DFT results

When S2Si (P6_222) is calculated with DFT-PBEsol, the hole conductivity effective mass (directional harmonic mean) is 0.945 m_e.
When AuBiCl4 (Cmmm) is calculated with rev-vdW-DF2 (remark: doubtful), the hole conductivity effective mass (directional harmonic mean) is 1.278 m_e.
When Pb4SSe2Te (C2/m) (+2% uniaxial strain along [010]) is calculated with DFT-PBE (remark: doubtful: the gap is so narrow that the bands may be inverted), the hole conductivity effective mass (directional harmonic mean) is 0.119 m_e.
When SrMg2N2 (strontium magnesium nitride) (P4mm) (-1% uniaxial strain along [100]) is calculated with DFT-PBEsol, the hole conductivity effective mass (directional harmonic mean) is 1.149 m_e, the strain-induced change in total energy is 0.915 meV per atom and the uniaxial stress (tension positive) is -1.742 GPa.
When ordered Hf0.25Zr0.5Ti0.25O2 (I-4) (+3% uniaxial strain along [001]) is calculated with DFT-PBE, the hole conductivity effective mass (directional harmonic mean) is 1.598 m_e.
When O4SiTi (Cmmm) (+0.5% biaxial strain in the (001) plane) is calculated with DFT (LDA), the hole conductivity effective mass (directional harmonic mean) is 1.738 m_e, the strain-induced change in total energy is 0.677 meV per atom and the mean in-plane stress σ∥ (positive = tensile) is 2.397 GPa.
We ran DFT-PBE on TiO2 (titanium oxide) (P3_221) (on the lattice of SnO2) (remark: doubtful) and found that its hole conductivity effective mass (directional harmonic mean) is 2.124 m_e. Experimentally, unstrained TiO2 (anatase, I41/amd) has a hole mass of 0.8 m_e (298 K).
We ran DFT-PBEsol on ordered Sc0.8Ga0.2N (R-3m) (remark: doubtful: the gap is so narrow that the bands may be inverted) and found that its hole conductivity effective mass (directional harmonic mean) is 0.625 m_e.